With DFT-PBEsol, we obtain for orthorhombic ZnNi₂O₄ [Cmcm] (remark: not the ground state; doubtful) a volume of 8.8 Å^3/atom.